DFT results

Q: What does HSE06 give for a Ga vacancy near the interface of SiO2 on the polar faces of Al0.25Ga0.75N (1.2 Å into the Al0.25Ga0.75N from interface 2, the N face, (000-1), of Al0.25Ga0.75N against SiO2, at a site bonded to 4 N) (remark: one site in one model; the defect moves or rebonds away from this site; includes a wider rearrangement of the stack; not converged with the cell's size; this method missed its lab check)?
A: The ε(+4/+3) − E_VBM, Al0.25Ga0.75N is 0.25 eV, the depth of the (+4/+3) level below the Al0.25Ga0.75N conduction band minimum is 3.47 eV, the +4/+3 trap level above the valence band edge of amorphous SiO2 is 1.13 eV, the CTL (+4/+3) depth below the a-SiO2 CBM is 6.34 eV, the ε(+3/+2) − E_VBM, Al0.25Ga0.75N is 1.03 eV and the depth of the (+3/+2) level below the Al0.25Ga0.75N conduction band minimum is 2.69 eV.